* Cu3GeN in Pm-3m: DFT (PBEsol) Poisson's ratio (Voigt–Reuss–Hill average) 0.414, polycrystalline longitudinal sound velocity 4.892 km/s, polycrystalline shear wave velocity 1.873 km/s, θD^el 274.9 K
* Ni5Pd in #155: DFT (PBEsol) mean atomic volume 11.2 Å³/atom